DFT results

GAM predicts that a Ni-on-Au substitution (Ni_Au) in monoclinic Al2 Au2 La1 Zn1 (C2/m, No. 12) (1 in 8) (remark: doubtful: it includes the strain energy of another functional's geometry) has a ΔE_sub of -0.1 eV. DFT-r2SCAN gives a Ta-on-Ca substitution (Ta_Ca) in tetragonal Ca1 Mg1 Sn6 (P4/mmm, No. 123) (1 in 4) a ΔE_sub of 3.1 eV. DFT-HSE06 gives a Si-on-C substitution (Si_C) in hexagonal C1 S1 Sc1 Y1 (P6_3mc, No. 186) (1 in 8) a ΔE_sub of 1.5 eV. r2SCAN+SOC predicts that an In-on-Zn substitution (In_Zn) (8-fold site) in hexagonal Ba1 Mg6 Zn4 (P-6m2, No. 187) (1 in 12) (remark: doubtful: it includes the strain energy of another functional's geometry) has a ΔE_sub of -0.4 eV. AM05 predicts that an In-on-Mg substitution (In_Mg) (site 2 of 2) in tetragonal ordered MgSn0.5Si0.5As2 (I-4, No. 82) (1 in 10) (remark: doubtful: it includes the strain energy of another functional's geometry) has a ΔE_sub of 1.3 eV. MACE-MPA-0 (machine-learned potential) gives a Cd-on-Mg substitution (Cd_Mg) in orthorhombic Mg1 Pt3 (Cmmm, No. 65) (1 in 8) a ΔE_sub of 1.4 eV. vdW-DF-cx predicts that a Cd-on-Al substitution (Cd_Al) (next to 10 Al and 3 Co) in hexagonal Al5 Co2 (P6_3/mmc, No. 194) (1 in 20) (remark: doubtful: it includes the strain energy of another functional's geometry) has a ΔE_sub of 1.1 eV. DFT-PBEsol predicts that a Cr-on-In substitution (Cr_In) in chalcopyrite copper indium sulfide (I-42d, No. 122) (1 in 8) has a ΔE_sub of 0.7 eV. SevenNet-l3i5 (machine-learned potential) predicts that a W-on-Ge substitution (W_Ge) (6-fold site) in spinel germanium(IV) nitride (1 in 24) has a ΔE_sub of 1.0 eV. DFT-PBEsol gives a Cl-on-Se substitution (Cl_Se) (site 1 of 3) in monoclinic Ge1 Pd1 Se3 (C2/m, No. 12) (1 in 18) (remark: doubtful: it includes the strain energy of another functional's geometry) a ΔE_sub of 0.1 eV. DFT (LDA) predicts that Fe substituting for V (8-fold site) in V3Ag2 (I4/mmm) (1 in 15) (remark: doubtful: it includes the strain energy of another functional's geometry) has a ΔE_sub of 0.1 eV. DFT-r2SCAN predicts that a N-on-O substitution (N_O) in quadruple perovskite LaRu4Cu3O12 (1 in 24) has a ΔE_sub of 2.1 eV.